DFT results

With r2SCAN meta-GGA, we obtain for the (100) surface of Ru3Pt (Imm2) (4.1 Å film) (remark: doubtful: it includes the strain energy of another functional's geometry) a surface energy σ of 2.83 J m⁻². With DFT (PBE), we obtain for MgV2O6 (C2/m) a calculated smallest direct gap of 2.737 eV. Calculations on CoAg (P-6m2) with DFT (PBEsol) yield a formation energy from the elements of 0.46 eV atom⁻¹. With DFT (PBEsol), we obtain for a neutral vacancy on the scandium sublattice (VSc) in ScGaN2 (P3m1) (36-atom cell) an average outward relaxation of the first-neighbor shell around the defect of 0.057 Å and a max. displacement of host atoms of 0.252 Å. With r2SCAN meta-GGA, we obtain for CsKCl2 (Cmcm) an average volume per atom of 35.8 Å3/atom. Calculations on a sheet of AlN with DFT-LDA yield a calculated band gap of 2.99 eV. Calculations on NbWB2 (Amm2) with DFT-LDA yield a formation energy from the elements of -0.65 eV atom⁻¹. With MACE-MPA-0 (machine-learned potential), we obtain for the (010) surface of ZrTa4C5 (Immm) (9.0 Å film) a surface energy σ of 1.95 J m⁻². Calculations on a (110)-oriented film of InAs (about 9 Å thick, with P for the outermost As) with HSEsol yield a calculated band gap of 1.54 eV. Calculations on a bismuth substitutional on selenium (BiSe) (site 1 of 4) in WMoSe2Te2 (P3m1) (1 in 16) with HSE06 hybrid DFT yield a calculated maximum gap around the Fermi energy of 0.246 eV and a calculated highest occupied to lowest unoccupied eigenvalue gap of 0.000 eV. Calculations on FeCoB (Fmmm) with PET-OMat-S (machine-learned potential) yield an average volume per atom of 8.8 Å3/atom. Calculations on a neutral magnesium-on-zirconium antisite (MgZr) in Mg2Zr3O8 (P63mc) (26-atom cell) with DFT (PBE) yield a net spin magnetic moment per cell of 1.999 μ_B and a maximum local spin moment of 0.499 μ_B.